Computed values

DFT-r2SCAN run on Cu3Te2 [P4mm] finished: interband ε2 (0.5 eV) = 51, interband ε2 (0.75 eV) = 10, interband ε2 (1 eV) = 8.2, interband ε2 (1.25 eV) = 8.8, interband ε2 (1.5 eV) = 8.8, interband ε2 (2 eV) = 2.2
DFT-r2SCAN run on YZr2Ru [Immm] finished: interband ε2 (3 eV) = 16, interband ε2 (5 eV) = 9.7
DFT-r2SCAN run on Cr5Si3 [I4/mcm] finished: interband ε2 (3 eV) = 17, interband ε2 (5 eV) = 9.3
DFT-r2SCAN run on HfRu6Al5 [Immm] finished: interband ε2 (0.5 eV) = 87, interband ε2 (0.75 eV) = 45, interband ε2 (1 eV) = 26, interband ε2 (1.25 eV) = 14, interband ε2 (1.5 eV) = 9.1, interband ε2 (2 eV) = 7.5
DFT-r2SCAN run on Cr7Mo6 [R-3m] finished: interband ε2 (3 eV) = 28, interband ε2 (5 eV) = 14
DFT-r2SCAN run on Er2CoGa8 [P4/mmm] finished: interband ε2 (0.5 eV) = 41, interband ε2 (0.75 eV) = 33, interband ε2 (1 eV) = 41, interband ε2 (1.25 eV) = 40, interband ε2 (1.5 eV) = 33, interband ε2 (2 eV) = 32
DFT-r2SCAN run on InNb2Ta [P4/mmm] finished: interband ε2 (3 eV) = 18, interband ε2 (5 eV) = 14
DFT-r2SCAN run on ZnRh3Ti4 [P4/mmm] finished: interband ε2 (3 eV) = 18, interband ε2 (5 eV) = 12
DFT-r2SCAN run on Al2Ag10Sr [Fmmm] finished: interband ε2 (3 eV) = 4.0, interband ε2 (5 eV) = 4.1
DFT-r2SCAN run on BaCrS2 [P4/nmm] finished: interband ε2 (3 eV) = 2.7, interband ε2 (5 eV) = 5.7
DFT-r2SCAN run on Ag4Sc3Ge2 [P-62m] finished: interband ε2 (3 eV) = 9.5, interband ε2 (5 eV) = 8.3
DFT-r2SCAN run on Ru4SrGe6 [I-42m] finished: interband ε2 (0.5 eV) = 63, interband ε2 (0.75 eV) = 25, interband ε2 (1 eV) = 13, interband ε2 (1.25 eV) = 15, interband ε2 (1.5 eV) = 16, interband ε2 (2 eV) = 13
DFT-r2SCAN run on AlZn2Cr [P4/mmm] finished: interband ε2 (3 eV) = 16, interband ε2 (5 eV) = 13
DFT-r2SCAN run on PtIr9W2 [P4/mmm] finished: interband ε2 (0.5 eV) = 110, interband ε2 (0.75 eV) = 67, interband ε2 (1 eV) = 66, interband ε2 (1.25 eV) = 61, interband ε2 (1.5 eV) = 55, interband ε2 (2 eV) = 47
DFT-r2SCAN run on Pt5Cu4Ga [P4/mmm] finished: interband ε2 (3 eV) = 13, interband ε2 (5 eV) = 5.8
DFT-r2SCAN run on Rh9La2B6 [P6/mmm] finished: interband ε2 (0.5 eV) = 44, interband ε2 (0.75 eV) = 26, interband ε2 (1 eV) = 20, interband ε2 (1.25 eV) = 18, interband ε2 (1.5 eV) = 19, interband ε2 (2 eV) = 17
DFT-r2SCAN run on InIrSr [C2/m] finished: interband ε2 (0.5 eV) = 35, interband ε2 (0.75 eV) = 22, interband ε2 (1 eV) = 19, interband ε2 (1.25 eV) = 16, interband ε2 (1.5 eV) = 15, interband ε2 (2 eV) = 18
DFT-r2SCAN run on Pt2SbS4 [I4_1/a] finished: interband ε2 (0.5 eV) = 10, interband ε2 (0.75 eV) = 6.7, interband ε2 (1 eV) = 7.4, interband ε2 (1.25 eV) = 7.5, interband ε2 (1.5 eV) = 8.7, interband ε2 (2 eV) = 7.0
DFT-r2SCAN run on Ga2CuPtLa [P4/nmm] finished: interband ε2 (0.5 eV) = 87, interband ε2 (0.75 eV) = 46, interband ε2 (1 eV) = 30, interband ε2 (1.25 eV) = 22, interband ε2 (1.5 eV) = 23, interband ε2 (2 eV) = 17
DFT-r2SCAN run on IrCeNaH6 [F-43m] finished: interband ε2 (3 eV) = 0.89, interband ε2 (5 eV) = 1.9
DFT-r2SCAN run on Y6CSe3S2 [C2/m] finished: interband ε2 (0.5 eV) = 40, interband ε2 (0.75 eV) = 15, interband ε2 (1 eV) = 11, interband ε2 (1.25 eV) = 8.0, interband ε2 (1.5 eV) = 9.9, interband ε2 (2 eV) = 3.6
DFT-r2SCAN run on Sc6Se5S [C2/m] finished: interband ε2 (3 eV) = 1.5, interband ε2 (5 eV) = 7.2
DFT-r2SCAN run on C15 LuFe2 [Fd-3m] finished: interband ε2 (3 eV) = 12, interband ε2 (5 eV) = 6.5
DFT-r2SCAN run on SrMg11Zn [C2/m] finished: interband ε2 (0.5 eV) = 159, interband ε2 (0.75 eV) = 77, interband ε2 (1 eV) = 54, interband ε2 (1.25 eV) = 43, interband ε2 (1.5 eV) = 32, interband ε2 (2 eV) = 14
DFT-r2SCAN run on SnInPd2Sr [P4/nmm] finished: interband ε2 (3 eV) = 5.9, interband ε2 (5 eV) = 5.4
DFT-r2SCAN run on MgY4La [P4/mmm] finished: interband ε2 (3 eV) = 9.9, interband ε2 (5 eV) = 3.3
DFT-r2SCAN run on Y6As5F [C2/m] finished: interband ε2 (0.5 eV) = 16, interband ε2 (0.75 eV) = 7.5, interband ε2 (1 eV) = 4.2, interband ε2 (1.25 eV) = 2.7, interband ε2 (1.5 eV) = 2.2, interband ε2 (2 eV) = 3.9
DFT-r2SCAN run on PdFe3 [P4/mmm] finished: interband ε2 (0.5 eV) = 63, interband ε2 (0.75 eV) = 45, interband ε2 (1 eV) = 33, interband ε2 (1.25 eV) = 24, interband ε2 (1.5 eV) = 20, interband ε2 (2 eV) = 17
DFT-r2SCAN run on Cu5Pd6S [Immm] finished: interband ε2 (0.5 eV) = 70, interband ε2 (0.75 eV) = 59, interband ε2 (1 eV) = 47, interband ε2 (1.25 eV) = 37, interband ε2 (1.5 eV) = 30, interband ε2 (2 eV) = 19
DFT-r2SCAN run on Ag3Pt2Pd3 [Immm] finished: interband ε2 (0.5 eV) = 85, interband ε2 (0.75 eV) = 54, interband ε2 (1 eV) = 38, interband ε2 (1.25 eV) = 32, interband ε2 (1.5 eV) = 25, interband ε2 (2 eV) = 17
DFT-r2SCAN run on Ga4Mg7Ca3 [C2/m] finished: interband ε2 (3 eV) = 10, interband ε2 (5 eV) = 3.4
DFT-r2SCAN run on AlCuAu2 [I-4m2] finished: interband ε2 (3 eV) = 11, interband ε2 (5 eV) = 5.8